| Crystal | System | Method | Remark | net growth per cycle (GPC) of Ir at 300 °C [atoms/nm²] | net growth per cycle (GPC) of Ir at 400 °C [atoms/nm²] |
|---|---|---|---|---|---|
| thermal ALD of Ir on Ir(111) from Ir(Me-amd)(CO)2, then H2 | doses: 10 Pa for 2 s then 100 Pa for 10 s, with 5 s purges, Me-amd: N,N'-dimethylacetamidinate | a mean-field microkinetic model on optB88-vdW//rev-vdW-DF2 (worse than guessing on published processes) | this model missed its lab check; the model has no sink for the precursor's carbon, so any that stays limits growth; unlimited, CVD-like growth from an endless supply of gas, with solid C favoured | 53 | 400 |